When WNi6Zn (space group P4/mmm) is calculated with HSE06, the electronic density of states near the Fermi level (within about 0.2 eV) is 0.185 states/eV per atom. When BiCs2OF5 (space group No. 107) is calculated with r²SCAN (remark: without LO-TO splitting), the highest Γ-point phonon frequency is 685 cm^-1. When KCsBrI (space group No. 160) (+2% [0001] uniaxial strain) is calculated with PBEsol+D3, the volume per atom is 42.7 A^3/atom. We ran LDA on Nb2TaAsP2 (space group No. 44) (remark: doubtful: it includes the strain energy of another functional's geometry) and found that its formation energy from the elements is -0.93 eV/atom.